Simulation summary

HSE gives an Ir-on-Zr substitution in monoclinic ZrO2 (charge -2, spin 1/2, about C1 symmetry, nucleus: Zr with 7 O at 2.06 to 2.29 Å and 1 Ir at 2.83 Å, 2.83 Å from the atom with the most spin) (remark: hardly checked against measurements for such a metal; this charge is never the stable one; the isotropic part is numerically unsure by about 3 MHz; the isotropic part lacks core polarization) an isotropic hyperfine parameter a for zirconium-91 of 2.68 MHz.